Computed values

compound & method & nearest surface Rh distance from adsorbate O [Å] & nearest surface Rh distance from adsorbate C [Å] & d$_{max}$(C-C) within the adsorbate [Å] & C–O bond distance in the adsorbate [Å] \\
\hline
cyclo-C(CH$_3$)(O)CHCHCHCH adsorption structure on Rh(100) & rev-vdW-DF2 & 2.08 & 2.12 & 1.53 & 1.45 \\